Calculated properties

cluster of 3 tin atoms on the bare (001) face of C54 TiSi$_{2}$, lowest-energy isomer identified, without surface reaction | PBEsol (remark: the same calculation in r2SCAN+rVV10 missed its lab check; rests on an intact structure that is metastable against reacting with the surface; the program warned about an electronic state; the thin slab distorts; the surface is metastable, as it has a lower form) | cohesive energy per atom of the adsorbed cluster, including its bonding to the surface, vs. free atoms (positive = bound): 4.11 eV
step NH$_{3}$* → NH$_{2}$* + H* on hfac-precovered Rh(111) (1.3 hfac/nm²), 1.57 nm² cell, hfac: hexafluoroacetylacetonate | rev-vdW-DF2 | length of the breaking N-H bond in the transition state: 1.46 Å | magnitude of the imaginary frequency at the transition state in the rigid-slab approximation: 1134 1/cm | net adsorbate charge at the transition state from Bader analysis: 0.04 e | ZPE correction to the forward barrier: -0.19 eV
Ge (Fd-3m), ordered alloy with Sn on 1 of 16 Ge sites, neutral Ge15Sn cell of symmetry F-43m, in shear on (111) along [11-2], other stresses relaxed | r2SCAN (remark: not checked against measurements; earlier instabilities weren't tested) | ideal shear strength τ$_{max}$ (first peak of true stress vs. strain): 5.64 GPa | critical engineering shear strain at the stress peak: 28 % | relative change in theoretical shear strength compared with the undoped material: -8.8 %
F⁻ attack on a TaO(OH)$_{2}$-OTaO(OH)$_{2}$ cluster representing Ta$_{2}$O$_{5}$ with Ta–O bond rupture in aqueous medium, no explicit water beyond the model, etchant concentration 1 mol·L⁻¹, initial binding of the new group at the metal | B3LYP-D4/C-PCM (remark: this method missed its lab check; the metal has fewer neighbors than in many solids, so may react far more easily than its film; the metal may hold too few waters; with so few waters the barrier may be far off; ωB97M-V's barriers on metals are below measured ones; forms with a further bridge, which can be much lower, were left out) | free-energy increase ΔG at 25 °C between the two states identified by ωB97M-V as setting the barrier: 66.6 kJ mol⁻¹
β-Si3N4(0001) with 6.0 F and 6.0 NH per nm², etch step (*N)2(*NH)SiF + HF(g) → (*N)(*NH)SiF2 + *NH (HF breaking the Si-N back bond (to *N)), 1.50 nm² cell | transition-state theory on HSE06-D3(BJ)//r²SCAN+rVV10 with a CCSD(T) cluster correction (remark: r2SCAN+rVV10 missed its lab check on barriers) | log₁₀ of the barrier-crossing rate (s⁻¹ per free site) from the gas phase at 25 °C and 1 Torr: -17.2 | log₁₀ of the barrier-crossing rate (s⁻¹ per free site) from the gas phase at 250 °C and 1 Torr: -9.0 | log₁₀ of the barrier-crossing rate (s⁻¹ per free site) from the gas phase at 600 °C and 1 Torr: -4.5
gaseous Mo(CO)5(PF3), name: pentacarbonyl(trifluorophosphine)molybdenum | G0W0@ωB97X-D3(BJ)//ωB97X-D3(BJ) (remark: not checked against measurements) | ionisation energy of occupied level 19, counted from the highest, degenerate levels grouped: 39.9 eV
periodic (101) heterostructure of rutile-structured TiO$_{2}$ and ZrO$_{2}$, period of 1 + 3 cation planes, relaxed to zero stress, Pc symmetry, axes referred to ideal rutile | PBEsol on r²SCAN+rVV10 geometries (remark: this method missed its lab check) | high-frequency dielectric constant along a: 5.26 | ε$_{∞}$ (E ∥ b): 5.37 | ε$_{∞}$ (E ∥ c): 6.03
wurtzite GaN, Mn–F complex (Mn$_{\mathrm{Ga}}$–F$_{\mathrm{N}}$), charge -1, spin 5/2, about C1 symmetry, nucleus: Ga with 4 N at 1.91 to 1.96 Å, 3.19 Å from the atom with the most spin | r²SCAN on HSE06 geometries (remark: the isotropic part lacks core polarization; in a test radical the isotropic part was over 25% off the all-electron value) | ⁶⁹Ga isotropic hyperfine coupling: 11.9 MHz | b(⁶⁹Ga) (axial hf term, A∥ = a + 2b): 0.71 MHz
wurtzite ZnO, vacancy–Na complex (V$_{\mathrm{O}}$–Na$_{\mathrm{Zn}}$), charge -1, Cs symmetry, atom: the defect's Na, with 3 O as neighbours | r2SCAN | Einstein frequency along the stiffest axis (all other atoms fixed): 296 1/cm | Einstein-oscillator wavenumber ν̃_E for one atom vibrating along its second-stiffest axis in an otherwise rigid lattice: 279 1/cm | lowest principal Einstein frequency of the atom with the rest of the lattice held fixed: 209 1/cm
a-Ga$_{2}$O$_{3}$, reaction Ga-O + NH3 → Ga-NH2 + H-O of one molecule with one Ga-O bond, single typical site: bond length 1.88 Å, Ga under attack with 4 O neighbors, departing O with 3 Ga neighbors and angles to the bond of 123° and 136° | transition-state theory on r²SCAN+rVV10 (remark: not checked against measurements; a learned potential made the glass; other bonds change too; includes the molecule's move from another atom, where it may react more easily; the attacked bond doesn't fully break; no tunnelling or back reaction) | log₁₀ A (pre-exponential factor A in s⁻¹, with zero-point correction, 25 °C): 15.5 | log₁₀ A (pre-exponential factor A in s⁻¹, with zero-point correction, 400 °C): 14.3 | log₁₀ A (pre-exponential factor A in s⁻¹, with zero-point correction, 900 °C): 13.9
hydrogen loss from adsorbed CH$_{3}$ (CH$_{3}$* → CH$_{2}$* + H*) on the Mo/Si-terminated (110) slab of tetragonal MoSi$_{2}$ | RPBE//rev-vdW-DF2 | E$_{TS}$ − E$_{IS}$, with the adsorbed reactant as initial state: 0.54 eV
Cl diffusion along the Σ13 (510)[001] symmetric tilt grain boundary in fcc Cu | r2SCAN (remark: this method missed its lab check) | Q = E$_{f}$ + E$_{m}$ along [001] (E$_{f}$ = 0 if no defect must form): 1.01 eV | Q = E$_{f}$ + E$_{m}$ along [1$\bar{5}$0] (E$_{f}$ = 0 if no defect must form): 2.26 eV | minimum activation energy over directions, referenced to bulk diffusion: -0.43 eV | E$_{a}$,gb(min) − E$_{a}$,bulk + ΔE$_{seg}$: -2.13 eV
clean Ni(111), ordered monolayer of the thiol C11H24S (R-SH → RS* + ½ H2, R = undecyl), 4.81 molecules/nm², 1 per cell | rev-vdW-DF2 (remark: not checked against measurements) | monolayer formation energy per molecule from the uncoated substrate and the vapor (negative values favorable): -2.51 eV | ΔE$_{rxn}$ per unit area (vs uncoated surface + gas, negative if exothermic): -12.1 eV/nm² | work function of the bare surface: 5.38 eV
In$_{4}$AsP$_{3}$ (P$\bar{4}$3m), Te at the P position, ordered phase of the alloy | HSE06 | nearest-neighbour Te–In distance, charge state +1: 2.84 Å | off-center displacement of Te (charge state +1): 0.01 Å
wurtzite AlN (P6$_{3}$mc), Na at the Al position, q = +2, S = 1, approx. C3v | PBEsol on HSE06 geometries (remark: the ground state is unsure; may be spin-contaminated) | net spin magnetization summed over all Al sites: 0.04 electrons | net spin magnetization summed over all N sites: 1.90 electrons | net spin magnetization summed over all Na sites: 0.06 electrons
monoclinic (P21/c) HfO2 with Se on 1.56% of the anion sites, stress-free, Hf32O63Se cell | HSE06 (remark: not checked against measurements) | computed energy band gap (counting any defect levels): 4.33 eV